{"compound": "amorphous mixed oxide of indium, gallium and zinc in the atomic proportions 3:2:1", "system": "In atom (bonded to 5 O; 3.87 Å from the defect) at interstitial H (charge +1; as a hydroxyl; nearest metals In at 2.6 Å, In at 2.6 Å, Ga at 2.6 Å, Ga at 2.7 Å and In at 3.0 Å)", "method": "LAK on r²SCAN geometries", "remark": "such values missed their lab check, which had only other elements; a learned potential made the glass", "quadrupole coupling constant C_Q of ¹¹⁵In [MHz]": 222}
{"compound": "amorphous In-Ga-O with In:Ga = 3:1", "system": "In atom (bonded to 6 O at 2.11 to 2.27 Å), undefected host, quenched structure no. 5", "method": "HSE06 on r²SCAN geometries", "remark": "such values missed their lab check, which had only other elements; a learned potential made the glass", "quadrupole coupling constant C_Q of ¹¹⁵In [MHz]": 160}
{"compound": "amorphous In-Zn oxide (In:Zn = 5:1)", "system": "In atom (bonded to 5 O; 2.84 Å from the defect) at interstitial H (charge +1; as a hydroxyl; nearest metals In at 2.6 Å, In at 2.7 Å, In at 2.7 Å, In at 2.8 Å and In at 2.8 Å)", "method": "DFT (r2SCAN)", "remark": "such values missed their lab check, which had only other elements; a learned potential made the glass", "quadrupole coupling constant C_Q of ¹¹⁵In [MHz]": -200, "EFG tensor asymmetry": 0.45}
{"compound": "amorphous In-Ga oxide (In:Ga = 2:1)", "system": "In atom (bonded to 5 O; 2.72 Å from the defect) at an O vacancy with one H 2.8 Å away (charge -1; as H on metal; the missing O was bonded to 2 In and 2 Ga; the metals nearest to the vacant site are In at 1.8 Å, Ga at 1.9 Å, In at 2.2 Å, Ga at 2.5 Å and Ga at 3.6 Å)", "method": "HSE06 on r²SCAN geometries", "remark": "such values missed their lab check, which had only other elements; a learned potential made the glass; metals trap two of the electrons, and in HSE06 such forms are almost never as stable as charge +1; includes a lasting rearrangement of the glass", "quadrupole coupling constant C_Q of ¹¹⁵In [MHz]": 302}
{"compound": "amorphous In-Zn-O with In:Zn = 2:1", "system": "In atom (bonded to 5 O; 3.88 Å from the defect) at an O vacancy holding two H (charge +2; as one H on metal and a hydroxyl; the missing O was bonded to 4 In; nearest metals In at 1.9 Å, In at 2.0 Å, In at 2.4 Å, In at 2.6 Å and In at 3.3 Å)", "method": "DFT (r2SCAN)", "remark": "such values missed their lab check, which had only other elements; a learned potential made the glass; includes a lasting rearrangement of the glass", "quadrupole coupling constant C_Q of ¹¹⁵In [MHz]": 319, "EFG tensor asymmetry": 0.60}
{"compound": "amorphous mixed oxide of indium, gallium and zinc in the atomic proportions 3:1:2", "system": "In atom (bonded to 6 O; 3.90 Å from the defect) at interstitial H (charge +1; as a hydroxyl; nearest metals Zn at 2.5 Å, In at 2.5 Å, In at 2.8 Å, In at 2.9 Å and Ga at 2.9 Å)", "method": "DFT (r2SCAN)", "remark": "such values missed their lab check, which had only other elements; a learned potential made the glass", "quadrupole coupling constant C_Q of ¹¹⁵In [MHz]": -131, "EFG tensor asymmetry": 0.89}
{"compound": "amorphous mixed oxide of indium, gallium and zinc in the atomic proportions 3:1:1", "system": "In atom (bonded to 6 O; 2.11 Å from the defect) at an O vacancy (charge +2; the missing O was bonded to 2 In and 1 Ga; nearest metals Ga at 1.7 Å, In at 2.1 Å, In at 2.3 Å, In at 3.2 Å and Ga at 3.3 Å)", "method": "DFT (r2SCAN)", "remark": "such values missed their lab check, which had only other elements; a learned potential made the glass", "quadrupole coupling constant C_Q of ¹¹⁵In [MHz]": -189, "EFG tensor asymmetry": 0.64}
{"compound": "amorphous mixed oxide of indium, gallium and zinc in the atomic proportions 5:1:6", "system": "In atom (bonded to 5 O; 3.27 Å from the defect) at interstitial H (charge -1; as H on metal; nearest metals In at 1.8 Å, Ga at 2.2 Å, Zn at 2.6 Å, Zn at 2.7 Å and Ga at 2.9 Å)", "method": "DFT (r2SCAN)", "remark": "such values missed their lab check, which had only other elements; a learned potential made the glass; usually not the lowest form at this charge", "quadrupole coupling constant C_Q of ¹¹⁵In [MHz]": 191, "EFG tensor asymmetry": 0.61}
{"compound": "a-InGaZnO4 obtained at a quenching rate of 3 K ps⁻¹", "system": "In atom (bonded to 6 O; 3.06 Å from the defect) at interstitial H (charge +1; as a hydroxyl; nearest metals Ga at 2.4 Å, Zn at 2.5 Å, In at 2.6 Å, In at 3.1 Å and Zn at 3.1 Å)", "method": "HSE06 on r²SCAN geometries", "remark": "such values missed their lab check, which had only other elements; a learned potential made the glass", "quadrupole coupling constant C_Q of ¹¹⁵In [MHz]": -180}
{"compound": "amorphous In-Zn-O with In:Zn = 1:5", "system": "In atom (bonded to 4 O at 2.03 to 2.10 Å), undefected host, quenched structure no. 6", "method": "HSE06 on r²SCAN geometries", "remark": "such values missed their lab check, which had only other elements; a learned potential made the glass", "quadrupole coupling constant C_Q of ¹¹⁵In [MHz]": 265}
{"compound": "amorphous In2O3", "system": "In atom (bonded to 6 O; 2.59 Å from the defect) at an O vacancy (charge +2; the missing O was bonded to 3 In; nearest metals In at 2.3 Å, In at 2.3 Å, In at 2.6 Å, In at 3.0 Å and In at 3.5 Å)", "method": "HSE06 on r²SCAN geometries", "remark": "such values missed their lab check, which had only other elements; a learned potential made the glass; includes a lasting rearrangement of the glass", "quadrupole coupling constant C_Q of ¹¹⁵In [MHz]": 217}
{"compound": "amorphous In-Ga oxide (In:Ga = 1:2)", "system": "In atom (bonded to 5 O at 2.03 to 2.32 Å), defect-free, quenched sample 7", "method": "HSE06 on r²SCAN geometries", "remark": "such values missed their lab check, which had only other elements; a learned potential made the glass", "quadrupole coupling constant C_Q of ¹¹⁵In [MHz]": -274}
{"compound": "amorphous In-Zn-O with In:Zn = 1:1", "system": "In atom (bonded to 5 O at 2.08 to 2.26 Å), undefected host, quenched structure no. 6", "method": "HSE06 on r²SCAN geometries", "remark": "such values missed their lab check, which had only other elements; a learned potential made the glass; the sign means little, as η is near 1", "quadrupole coupling constant C_Q of ¹¹⁵In [MHz]": -148}
{"compound": "amorphous In-Ga-Zn oxide (In:Ga:Zn = 2:1:3)", "system": "In atom (bonded to 5 O at 2.05 to 2.49 Å), defect-free, quenched sample 3", "method": "HSE06 on r²SCAN geometries", "remark": "such values missed their lab check, which had only other elements; a learned potential made the glass", "quadrupole coupling constant C_Q of ¹¹⁵In [MHz]": -187}
{"compound": "amorphous mixed oxide of indium, gallium and zinc in the atomic proportions 1:2:1", "system": "In atom (bonded to 5 O at 2.08 to 2.32 Å), undefected host, quenched structure no. 5", "method": "HSE06 on r²SCAN geometries", "remark": "such values missed their lab check, which had only other elements; a learned potential made the glass; the sign means little, as η is near 1", "quadrupole coupling constant C_Q of ¹¹⁵In [MHz]": -200}
{"compound": "amorphous In-Ga-Zn oxide (In:Ga:Zn = 2:3:1)", "system": "In atom (bonded to 5 O; 2.59 Å from the defect) at an O vacancy holding two H (charge 0; as two H on metals; the missing O was bonded to 2 In and 2 Ga; nearest metals Ga at 2.2 Å, In at 2.3 Å, In at 2.4 Å, Ga at 2.5 Å and In at 3.4 Å)", "method": "HSE06 on r²SCAN geometries", "remark": "such values missed their lab check, which had only other elements; a learned potential made the glass", "quadrupole coupling constant C_Q of ¹¹⁵In [MHz]": 319}
{"compound": "amorphous mixed oxide of indium, gallium and zinc in the atomic proportions 4:1:1", "system": "In atom (bonded to 6 O at 2.10 to 2.21 Å), undefected host, quenched structure no. 7", "method": "HSE06 on r²SCAN geometries", "remark": "such values missed their lab check, which had only other elements; a learned potential made the glass", "quadrupole coupling constant C_Q of ¹¹⁵In [MHz]": -108}
{"compound": "amorphous In-Ga-Zn oxide (In:Ga:Zn = 5:1:3)", "system": "In atom (bonded to 6 O; 3.57 Å from the defect) at interstitial H (charge -1; as H on metal; nearest metals In at 2.0 Å, In at 2.0 Å, Zn at 2.6 Å, Zn at 3.0 Å and Ga at 3.2 Å)", "method": "LAK on r²SCAN geometries", "remark": "such values missed their lab check, which had only other elements; a learned potential made the glass; usually not the lowest form at this charge; the sign means little, as η is near 1", "quadrupole coupling constant C_Q of ¹¹⁵In [MHz]": 139}
{"compound": "amorphous In-Ga oxide (In:Ga = 1:1)", "system": "In atom (bonded to 5 O; 3.76 Å from the defect) at an O vacancy (charge 0; the missing O was bonded to 2 In and 1 Ga; nearest metals Ga at 1.6 Å, In at 2.0 Å, In at 2.3 Å, In at 3.6 Å and In at 3.7 Å)", "method": "LAK on r²SCAN geometries", "remark": "such values missed their lab check, which had only other elements; a learned potential made the glass; the sign means little, as η is near 1", "quadrupole coupling constant C_Q of ¹¹⁵In [MHz]": 144}
{"compound": "amorphous In-Zn oxide (In:Zn = 1:2)", "system": "In atom (bonded to 4 O; to 5 O without the defect; 2.76 Å from the defect) at an O vacancy (charge +2; the missing O was bonded to 1 In and 3 Zn; nearest metals Zn at 2.0 Å, Zn at 2.1 Å, Zn at 2.5 Å, In at 2.8 Å and In at 2.9 Å)", "method": "LAK on r²SCAN geometries", "remark": "such values missed their lab check, which had only other elements; a learned potential made the glass; includes a lasting rearrangement of the glass", "quadrupole coupling constant C_Q of ¹¹⁵In [MHz]": 208}
{"compound": "amorphous In-Ga-Zn oxide (In:Ga:Zn = 1:4:1)", "system": "In atom (bonded to 5 O; to 6 O without the defect; 3.09 Å from the defect) at interstitial H (charge -1; as a hydroxyl; nearest metals Zn at 2.4 Å, Ga at 2.5 Å, Zn at 2.6 Å, Ga at 2.6 Å and In at 3.1 Å)", "method": "DFT (r2SCAN)", "remark": "such values missed their lab check, which had only other elements; a learned potential made the glass; metals trap two of the electrons, and in HSE06 such forms are almost never as stable as charge +1; includes a lasting rearrangement of the glass", "quadrupole coupling constant C_Q of ¹¹⁵In [MHz]": 115, "EFG tensor asymmetry": 0.81}
{"compound": "amorphous mixed oxide of indium, gallium and zinc in the atomic proportions 10:1:1", "system": "In atom (bonded to 6 O; 2.35 Å from the defect) at an O vacancy (charge +2; the missing O was bonded to 3 In and 1 Ga; nearest metals Ga at 2.0 Å, In at 2.3 Å, In at 2.4 Å, In at 2.9 Å and In at 3.5 Å)", "method": "HSE06 on r²SCAN geometries", "remark": "such values missed their lab check, which had only other elements; a learned potential made the glass; includes a lasting rearrangement of the glass; the sign means little, as η is near 1", "quadrupole coupling constant C_Q of ¹¹⁵In [MHz]": -264}
{"compound": "amorphous In-Ga-Zn oxide (In:Ga:Zn = 2:1:2)", "system": "In atom (with a share of the trapped electrons; neighbours O at 2.19, 2.19, 2.25 and 2.29 Å; nearest metal In at 2.85 Å; 1.97 Å from the defect) at an O vacancy holding one H (charge -1; as H on metal; the missing O was bonded to 2 In and 2 Zn; nearest metals In at 2.0 Å, Zn at 2.0 Å, In at 2.1 Å, Zn at 2.3 Å and Ga at 3.4 Å)", "method": "DFT (r2SCAN)", "remark": "such values missed their lab check, which had only other elements; a learned potential made the glass; it may ionize in a larger cell; metals trap two of the electrons, and in HSE06 such forms are almost never as stable as charge +1", "quadrupole coupling constant C_Q of ¹¹⁵In [MHz]": 219, "EFG tensor asymmetry": 0.73}
{"compound": "amorphous mixed oxide of indium, gallium and zinc in the atomic proportions 1:3:2", "system": "In atom (with a share of the trapped electrons; neighbours O at 2.15, 2.16 and 2.35 Å; nearest metal Ga at 2.74 Å; 1.79 Å from the defect) at an O vacancy (charge 0; the missing O was bonded to 1 In and 2 Ga; nearest metals Ga at 1.8 Å, In at 1.8 Å, Ga at 2.8 Å, Ga at 3.3 Å and Zn at 3.3 Å)", "method": "DFT (r2SCAN)", "remark": "such values missed their lab check, which had only other elements; a learned potential made the glass", "quadrupole coupling constant C_Q of ¹¹⁵In [MHz]": 307, "EFG tensor asymmetry": 0.70}